antipolar o-ZrO2 (Pbca) with 6.25% Ba cation substitution compensated by 3.12% vacancies on the O sublattice (0 GPa, Zr30Ba2O62 quasirandom supercell, single configuration) was studied in r2SCAN+rVV10, where its average volume per cation equals 34.35 Å³.
Within detailed balance with unit sticking on r2SCAN+rVV10//rev-vdW-DF2, HI adsorbed on Al/Sc-terminated Al3Sc(111) (remark: the same calculation in rev-vdW-DF2 missed its lab check on binding energies) is found to have a log10 k_des(200 °C) in s⁻¹ of 9.4, a log10 k_des(300 °C) in s⁻¹ of 10.2 and a log10 k_des(400 °C) in s⁻¹ of 10.8.
the gas-phase reaction Al(CH3)3 + N2H4 → Al(NH2NH)(CH3)2 + CH4 was studied in CCSD(T)//ωB97X-D3(BJ), where its ΔH of reaction at 298 K equals -105.8 kJ mol⁻¹.
Within DD-PBE0 on HSE06 geometries, the Vac_As defect in zinc blende GaAs (space group F-43m, no. 216) (charge +2, spin 1/2, about C3v symmetry, nucleus: Ga with 4 As at 2.45 to 2.48 Å, 3.82 Å from the atom with the most spin, mean of 3 alike) (remark: this charge is never the stable one; the isotropic part lacks core polarization) is found to have an A_iso(⁶⁹Ga) of 16.8 MHz and a ⁶⁹Ga anisotropic hyperfine parameter b (A∥ = a + 2b) of 1.66 MHz.
the reaction CCH2CH2CHCCH2CHC* + O* → CCH2CH2CCCH2CHC* + OH* on Ir(211) was studied in harmonic transition-state theory on r2SCAN+rVV10//rev-vdW-DF2 (remark: the same calculation in rev-vdW-DF2 missed its lab check on barriers), where its common logarithm of the rate constant of the forward reaction in s⁻¹ per site, at 200 °C and unit coverages equals -1.1, its common logarithm of the rate constant of the forward reaction in s⁻¹ per site, at 300 °C and unit coverages equals 1.4, its common logarithm of the rate constant of the forward reaction in s⁻¹ per site, at 400 °C and unit coverages equals 3.2 and its base-10 logarithm of the per-site reverse rate constant in s⁻¹ at 300 °C and unit coverages equals -2.9.
Within HSE06, O vacancy with added S near the amorphous HfO2/amorphous In2O3 interface (2.0 Å into the a-HfO2 from interface 1) (remark: one site in one model; this method missed its lab check) is found to have an A_iso(33S) of the atom with the highest spin population, q = +3 of 52.5 MHz.
Interstitial carbon (C_i) diffusion in tetragonal AlTi (space group P4/mmm, no. 123) (C adjacent to 2 Al and 2 Ti at the highest saddle for diffusion parallel to the (001) plane) was studied in r2SCAN (remark: run without spin, though r2SCAN would give the crystal moments), where its d_min(C-Al) equals 1.90 angstrom, its d_min(C-Ti) equals 2.10 angstrom, its distance between the C atom and the closest Al site of the perfect lattice equals 1.52 angstrom and its jump length λ of the carbon atom equals 1.41 angstrom.
Within ωB97X-D3(BJ), gaseous GeMe3F (name: fluorotrimethylgermane) is found to have a ZPE of 3.060 eV.